Q: What does rigid-ion Morse (force field) give for Ba2 O6 Sn1 Zr1 in #123 (-1.2% equibiaxial strain in (001))?
A: The elastic strain energy is 4.898 meV atom⁻¹ and the average in-plane stress (σxx + σyy)/2 (tensile > 0) is -4.668 GPa.

Q: What does PBE give for half-Heusler ScPdSb (remark: doubtful: the gap is so narrow that the bands may be inverted)?
A: The average electron effective mass is 0.84 m₀.

Task: estimate the PBEsol result for Ti2NbWCo8 in Pmm2.
Answer: formation energy per atom -0.22 eV atom⁻¹

Q: What does EAM (force field) give for Co1 Cu1 in #164?
A: The polycrystalline shear modulus in the Voigt-Reuss-Hill approximation is 57.63 GPa, the Young's modulus E in the Hill approximation is 152.5 GPa, the C11 is 233.2 GPa, the C12 is 124.0 GPa, the C13 is 77.59 GPa and the C33 is 269.7 GPa.

Task: estimate the PBE result for FeNiB in Fmmm (-2% biaxial strain in the (010) plane).
Answer: DOS near EF (about ±0.2 eV) 0.805 states/eV per atom, spin polarization around the Fermi energy -12.30 %, largest local spin magnetic moment μ_spin 1.745 μ_B, elastic strain energy 10.81 meV atom⁻¹ and average in-plane stress (σxx + σyy)/2 (tensile > 0) -9.343 GPa

Task: estimate the rVV10 result for ordered PdTe₀.₅Se₀.₅S in #4 (pressure: 4 GPa).
Answer: average volume per atom 20.0 Å³/atom

Q: What does PET-MAD-S 1.6 (machine-learned potential) give for Au1 Pd1 in #166 (+0.8% equibiaxial strain in (0001)) (remark: without LO-TO splitting)?
A: The highest phonon wavenumber at q = 0 (without LO–TO splitting) is 189 cm-1.

Task: estimate the r²SCAN result for Cu1 S3 Ta1 in #38.
Answer: DOS near EF (about ±0.2 eV) 0.357 states/eV per atom